Computed values

formula & symmetry & case & theory & remark & result \\
\hline
Cs₂TeS₂(101) surface & Cmc2₁ & - & r2SCAN+rVV10 & - & surface energy 0.33 J/m² \\
PtAsP & P2₁3 & - & ensemble Monte Carlo (on r2SCAN's valleys corrected by HSE06) & still rising where the simulation ends & maximum drift velocity of electrons 0.97 10⁷ cm/s \\
inverse spinel magnesium orthostannate & Imma & - & hybrid DFT (HSE06) & - & lattice thermal conductivity along a at 300 K by the Boltzmann equation in HSE06 20.51 W/(m K); lattice thermal conductivity along b at 300 K by the Boltzmann equation in HSE06 28.16 W/(m K); lattice thermal conductivity along c at 300 K by the Boltzmann equation in HSE06 19.72 W/(m K); free path beyond which half of the heat is carried at 300 K by the Boltzmann equation in HSE06 128.1 nm; mean lattice thermal conductivity with one isotope of each element at 300 K by the Boltzmann equation in HSE06 23.65 W/(m K); share of the heat-carrying phonons' scattering that is by four-phonon collisions at 300 K by the Boltzmann equation in HSE06 2.6 % \\
Ag4Se5S & Pmmn & (201) surface & DFT (r2SCAN) & - & work function 5.47 eV \\
ordered Mg₀.₅Hg₀.₅GeP₂(100) surface & I-4 & - & DFT (r2SCAN) & - & surface energy 0.83 J/m² \\
Sc₅Ti₃N₈ & R-3m & - & phonons alone in r2SCAN, at 300 K & - & mean free path of electrons at 300 K in r2SCAN, with any correction for spin-orbit coupling 8.0 nm; phonon-limited resistivity at 300 K 15.90 μΩ cm \\
Ag₂ZrTe₃ & C2/m & - & hybrid DFT (HSE06) & - & calculated least direct gap 1.15 eV \\
RhAuBi₄ & P2₁/c & - & r2SCAN+rVV10 & - & net magnetic moment 0.00 μB per atom \\